formula & system & theory & remark & result \\
\hline
polar orthorhombic ZrO$_{2}$ (space group 29) with cation-site Sr at 3.12% and compensating O vacancies on 1.56% of the O sublattice & (111) thin film under +1% biaxial strain, one quasirandom Zr$_{31}$SrO$_{63}$ supercell & DFT-LDA & not checked against measurements & tr(ε^S)/3 (static, relative) 25.7; out-of-plane static dielectric constant at fixed strain 25.6; average ion-clamped dielectric constant ε$_{∞}$ 5.42; clamped static relative permittivity along a (long axis) 22.0; constant-strain static dielectric constant, b-axis component 27.3; static k value along the polar c axis at fixed strain 27.9 \\
polar orthorhombic HfO$_{2}$ (space group 29) with cation-site Sr at 6.25% and compensating O vacancies on 3.12% of the O sublattice & (111) thin film under 0% biaxial strain, one quasirandom Hf$_{30}$Sr$_{2}$O$_{62}$ supercell & DFT-LDA & not checked against measurements & tr(ε^S)/3 (static, relative) 21.2; out-of-plane static dielectric constant at fixed strain 22.0; average ion-clamped dielectric constant ε$_{∞}$ 5.04; clamped static relative permittivity along a (long axis) 19.4; constant-strain static dielectric constant, b-axis component 22.1; static k value along the polar c axis at fixed strain 22.1 \\
perovskite CaZrO3 & (111) film at +2% biaxial strain, space group P21/c, pseudocubic axes a ≤ b ≤ c, single domain at 0 K and fixed strain & DFT-LDA & not checked against measurements & mean static relative permittivity 41.6; static dielectric constant perpendicular to the film 42.0; static relative permittivity along the a axis 29.3; zero-frequency dielectric constant for E ∥ b 29.3; static permittivity parallel to the c axis 66.1 \\
polar orthorhombic (Pca21) ZrO2 with Zn on 6.25% of the cation sites and compensating vacancies on 3.12% of the O sites & stress-free, one quasi-random Zr30Zn2O62 cell & HSE & - & tr(ε^S)/3 (static, relative) 26.1; clamped static relative permittivity along a (long axis) 20.7; constant-strain static dielectric constant, b-axis component 26.3; static k value along the polar c axis at fixed strain 31.2 \\
Ruddlesden-Popper phase Sr$_{2}$HfO$_{4}$ & (001) film at -2% biaxial strain, space group Pbca, the ideal Ruddlesden-Popper cell's axes a ≤ b, single domain at 0 K and fixed strain & r2SCAN+rVV10 with PBEsol's Born charges and ε∞ & not checked against measurements & mean static relative permittivity 23.7; static dielectric constant perpendicular to the film 13.8; static relative permittivity along the a axis 28.7; zero-frequency dielectric constant for E ∥ b 28.7; static permittivity parallel to the c axis 13.8 \\
ZrO$_{2}$ (T phase, P42/nmc symmetry) & in-plane cell vectors of the polar phase's (111) plane scaled by -1% biaxial strain, own orientation of lowest energy & r2SCAN+rVV10 & this method missed its lab check & tr(ε^S)/3 (static, relative) 49.6; out-of-plane static dielectric constant (constant strain, fourfold axis ~55° from the surface normal) 63.1; ε$_{min}$^S (static, smallest principal value) 18.2; intermediate principal low-frequency dielectric constant at constant strain, ionic plus electronic 47.3; greatest principal value of the static relative permittivity tensor at zero strain change 83.4 \\
P21/c HfO$_{2}$ with 12.5% of the cations replaced by Al and 12.5% by Nb & zero external stress, random alloy modelled by one Hf$_{24}$Al$_{4}$Nb$_{4}$O$_{64}$ SQS & DFT-LDA & - & tr(ε^S)/3 (static, relative) 19.0; ε$_{min}$^S (static, smallest principal value) 15.6; intermediate principal low-frequency dielectric constant at constant strain, ionic plus electronic 19.8; greatest principal value of the static relative permittivity tensor at zero strain change 21.5 \\
P21/c monoclinic phase of ZrO$_{2}$ with Ti dopants occupying 6.25% of cation sites & epitaxially strained to the (111) plane of the polar phase at +2% biaxial strain, in its own lowest-energy orientation, single Zr$_{30}$Ti$_{2}$O$_{64}$ SQS & r2SCAN+rVV10 & not checked against measurements & tr(ε^S)/3 (static, relative) 22.9; static ε^S$_{33}$ in the film frame, long axis at ~55° and twofold axis at ~55° to the film normal, normal within the obtuse monoclinic angle 23.8; average ion-clamped dielectric constant ε$_{∞}$ 5.16; ε$_{min}$^S (static, smallest principal value) 18.6; intermediate principal low-frequency dielectric constant at constant strain, ionic plus electronic 24.5; greatest principal value of the static relative permittivity tensor at zero strain change 25.5 \\
Sc-doped, O-deficient Pca2_1 ZrO$_{2}$ with Sc on 6.25% of cation sites and O vacancies on 1.56% (charge-compensating) plus 1.56% (uncompensated) of the O sites & zero external stress, random alloy modelled by one Zr$_{30}$Sc$_{2}$O$_{62}$ SQS & HSE & not checked against measurements & tr(ε^S)/3 (static, relative) 24.9; average ion-clamped dielectric constant ε$_{∞}$ 4.80; clamped static relative permittivity along a (long axis) 20.8; constant-strain static dielectric constant, b-axis component 26.0; static k value along the polar c axis at fixed strain 27.9 \\
a (001) superlattice of anatase TiO2 and SiO2 & 1 and 1 cation planes in turn, stress-free, space group I-4m2, the ideal anatase cell's axes a ≤ b, single domain at 0 K and fixed strain & r2SCAN+rVV10 with PBEsol's Born charges and ε∞ & this method missed its lab check & mean static relative permittivity 14.5; out-of-plane static dielectric constant 11.8; static relative permittivity along the a axis 15.9; zero-frequency dielectric constant for E ∥ b 15.9; static permittivity parallel to the c axis 11.8 \\
HfO$_{2}$:Lu (6.25 cat%) in the monoclinic P21/c phase with compensating V_O on 1.56% of sites & zero external stress, random alloy modelled by one Hf$_{30}$Lu$_{2}$O$_{63}$ SQS & HSE & - & tr(ε^S)/3 (static, relative) 16.7; ε$_{min}$^S (static, smallest principal value) 14.3; intermediate principal low-frequency dielectric constant at constant strain, ionic plus electronic 17.3; greatest principal value of the static relative permittivity tensor at zero strain change 18.6 \\
a (110) superlattice of perovskite SrTiO3 and CaHfO3 & 1 and 1 cation planes in turn, stress-free, space group Ccc2, pseudocubic axes a ≤ b, single domain at 0 K and fixed strain & GGA-PBEsol & the same calculation in r2SCAN+rVV10 missed its lab check; the cell is polar, so this may be a frozen ferroelectric's response; omits the quantum motion that keeps real SrTiO3 non-polar & mean static relative permittivity 37.1; out-of-plane static dielectric constant 47.1; static relative permittivity along the a axis 44.1; zero-frequency dielectric constant for E ∥ b 44.1; static permittivity parallel to the c axis 23.1 \\
tetragonal (P42/nmc) phase of Hf$_{0.5}$Zr$_{0.5}$O$_{2}$ doped with Al on 12.5% of cation sites, with 3.12% of the O sites vacant for charge compensation & epitaxially strained to the (001) plane of the polar phase at 0% biaxial strain, in its own lowest-energy orientation, single Hf$_{14}$Zr$_{14}$Al$_{4}$O$_{62}$ SQS & r2SCAN+rVV10 & this method missed its lab check; the tetragonal cell is distorted, and is tetragonal only on average & tr(ε^S)/3 (static, relative) 25.3; ε$_{⊥}$ at constant strain (4-fold axis in-plane) 28.6; ε$_{min}$^S (static, smallest principal value) 20.9; intermediate principal low-frequency dielectric constant at constant strain, ionic plus electronic 25.8; greatest principal value of the static relative permittivity tensor at zero strain change 29.3 \\
tetragonal (P42/nmc) phase of Hf$_{0.5}$Zr$_{0.5}$O$_{2}$ doped with Ga on 6.25% of cation sites, with 1.56% of the O sites vacant for charge compensation & epitaxially strained to the (111) plane of the polar phase at +2% biaxial strain, in its own lowest-energy orientation, single Hf$_{15}$Zr$_{15}$Ga$_{2}$O$_{63}$ SQS & DFT-LDA & the same calculation in r2SCAN+rVV10 missed its lab check; the tetragonal cell is distorted, and is tetragonal only on average & tr(ε^S)/3 (static, relative) 37.1; out-of-plane static dielectric constant (constant strain, fourfold axis ~55° from the surface normal) 32.9; ε$_{min}$^S (static, smallest principal value) 19.4; intermediate principal low-frequency dielectric constant at constant strain, ionic plus electronic 44.4; greatest principal value of the static relative permittivity tensor at zero strain change 47.4 \\
Pca2_1 HfO$_{2}$:(Gd,Ge) with 12.5% Gd and 6.25% Ge on the cation sublattice and 3.12% charge-compensating V_O on the O sublattice & zero external stress, random alloy modelled by one Hf$_{26}$Gd$_{4}$Ge$_{2}$O$_{62}$ SQS & DFT-LDA & - & tr(ε^S)/3 (static, relative) 23.5; clamped static relative permittivity along a (long axis) 21.7; constant-strain static dielectric constant, b-axis component 24.0; static k value along the polar c axis at fixed strain 24.6 \\
P42/nmc tetragonal ZrO$_{2}$ containing 3.12% aluminum and 3.12% tantalum on the metal sites & zero external stress, random alloy modelled by one Zr$_{30}$AlTaO$_{64}$ SQS & DFT-LDA & the same calculation in r2SCAN+rVV10 missed its lab check & tr(ε^S)/3 (static, relative) 46.3; ε$_{min}$^S (static, smallest principal value) 21.2; intermediate principal low-frequency dielectric constant at constant strain, ionic plus electronic 52.9; greatest principal value of the static relative permittivity tensor at zero strain change 64.8 \\